Simulation summary

Formula & Case & Functional & Remark & lg of the reactive collision probability at the surface at 250 °C \\
\hline
clean W(110) & reaction Hf(NEtMe)4 → C12H31HfN4* + H* (by C-H scission; Hf(NEtMe)4 = tetrakis(ethylmethylamido)hafnium) at a full inhibitor layer of butanethiol (bound by BuSH → C4H9* + S* + ½ H2; 2.7 per nm²), 1.48 nm² slab cell, gas phase at 10 Pa & transition-state theory on rev-vdW-DF2//r2SCAN+rVV10 & not checked against measurements; the inhibitors move aside, over an unknown barrier; with estimated vibrations & -11.8 \\
amorphous SiO$_2$ with 4.1×10¹⁴ OH/cm² & reaction [C4H10O3P]* + Ru(chd)(CO)3 → [C4H10O3P]Ru(chd)(CO)2* + CO (Ru(chd)(CO)3 = tricarbonyl(1,3-cyclohexadiene)ruthenium) at a full inhibitor layer of butylphosphonic acid (bound by BuPO3H2 + OH* → PC4H10O3* + H2O; 3.4 per nm²), less one molecule per cell,, 1.45 nm² slab cell, gas phase at 10 Pa & transition-state theory on HSE06-D3(BJ)//r2SCAN+rVV10 & not checked against measurements; no saddle was found; one patch of a glass that a learned potential made; the products lie above the transition state; the slab has a lower form; with estimated vibrations & -10.7 \\